Simulation summary

According to HSE06+BSE, LaLuO3 (R-3) (remark: doubtful) has a binding energy of the lowest direct exciton of 0.554 eV, an energy of the lowest bright exciton of 5.291 eV and a refractive index at 589 nm with excitons of 2.097. According to DFT (r2SCAN), Zn₃HgSTe₃ (P3m1) (+2.4% biaxial strain in the (10-10) plane, other dimensions held) has a lowest optical phonon at the zone centre (negative if imaginary) of 24.82 cm⁻¹.